Simulation summary

Crystal & System & Functional & Remark & avg. NN bond length at the W atom [Å] & Distance of W from the ideal lattice position [Å] & Average distance from the original host atom to its nearest neighbors before substitution [Å] \\
\hline
2H-phase MoS$_2$ (P63/mmc) with 4.17% W-for-Mo substitution (dopant concentration 7.7×10²⁰ cm⁻³) & bulk layered crystal, neutral dopants (q = 0) in a periodic array, cell vectors fixed at the undoped r2SCAN+rVV10 lattice, site symmetry -6m2 & r2SCAN+rVV10 & not checked against measurements & 2.403 & 0.00 & 2.405 \\